Simulation summary

compound & space group & case & functional & result \\
\hline
Heusler Co2TiSn & Fm-3m & - & r2SCAN meta-GGA & bulk modulus 172 GPa \\
γ-cobalt metavanadate & P-1 & - & Boltzmann equation in r²SCAN+U & share of the lattice thermal conductivity that is tunnelling between modes at 300 K by the Boltzmann equation in r2SCAN+U 12.23 %; mean width of the phonons, as a share of their frequency, in r2SCAN+U at 300 K 1.9 % \\
AlFeGa2 & P-421m & temperature: 300 & r2SCAN meta-GGA & lattice thermal conductivity in its best direction at 300 K by the Boltzmann equation in r2SCAN 6.54 W/(m K); mean lattice thermal conductivity with one isotope of each element at 300 K by the Boltzmann equation in r2SCAN 6.17 W/(m K); share of the heat-carrying phonons' scattering that is by four-phonon collisions at 300 K by the Boltzmann equation in r2SCAN 5.5 %; free path beyond which half of the heat is carried at 300 K by the Boltzmann equation in r2SCAN 73.3 nm; lattice thermal conductivity along a at 300 K by the Boltzmann equation in r2SCAN 6.54 W/(m K); lattice thermal conductivity along b at 300 K by the Boltzmann equation in r2SCAN 6.54 W/(m K) \\
O12Rb2Sb2UW & Pmc21 & - & r2SCAN meta-GGA & net moment 0.00 μB/atom \\